Computed values

DD-PBE0 on HSE06 geometries run on HfZrO4 (hafnium zirconium oxide) (space group Pc, No. 7), Al_Zr–W_Hf center, polar orthorhombic phase, Hf and Zr in alternate (001) planes, charge -1, spin 1, about C1 symmetry, nucleus: Zr with 7 O at 2.04 to 2.28 Å, 3.46 Å from the atom with the most spin (remark: not checked against measurements) finished: quadrupole coupling eQVzz/h of ⁹¹Zr = 21.8 MHz
PBEsol on HSE06 geometries run on monoclinic ZrO2, F_O–N_O center, charge -1, spin 1/2, on the O site with 4 Zr at a mean 2.21 Å and the O site with 3 Zr at a mean 2.09 Å, about C1 symmetry, nucleus: Zr with 7 O at 2.06 to 2.30 Å, 5.7 Å from the atom with the most spin (remark: not checked against measurements) finished: quadrupole coupling eQVzz/h of ⁹¹Zr = -23.4 MHz